At the r²SCAN+rVV10 level, tetragonal Ba2 S2 Se2 U1 [I4/mmm] shows an electronic DOS at the Fermi energy of 0.26 per eV per atom. According to r2SCAN, Fe3Ni6Al [P21/m] has an electronic DOS at the Fermi energy of 0.58 per eV per atom. According to r2SCAN, monoclinic Mn5 Si1 [C2/m] has an electronic DOS at the Fermi energy of 0.53 per eV per atom. At the r2SCAN level, tetragonal Pd1 Zn1 Zr2 [P4/mmm] shows an electronic DOS at the Fermi energy of 0.78 per eV per atom. According to r2SCAN, orthorhombic Ga1 Si1 Y3 [Cmmm] has an electronic DOS at the Fermi energy of 0.38 per eV per atom. At the r²SCAN+rVV10 level, rhombohedral Au2 Bi1 Sb1 [R3̄m] shows an electronic DOS at the Fermi energy of 0.43 per eV per atom. According to r2SCAN, monoclinic Ga1 Mg8 Pt2 [C2/m] has an electronic DOS at the Fermi energy of 0.29 per eV per atom. According to r2SCAN, cubic Al20 Cr2 U1 [Fd3̄m] has an electronic DOS at the Fermi energy of 0.47 per eV per atom. At the r2SCAN level, Zr4Cu3Au [Pmm2] shows an electronic DOS at the Fermi energy of 0.91 per eV per atom. At the r2SCAN level, HfZrNi4 [F-43m] shows an electronic DOS at the Fermi energy of 0.77 per eV per atom. According to r²SCAN+rVV10, NbNi2TeSe2 [P21/m] has an electronic DOS at the Fermi energy of 0.37 per eV per atom. At the r2SCAN level, Dy5Pd2In4 [Pbam] shows an electronic DOS at the Fermi energy of 0.60 per eV per atom.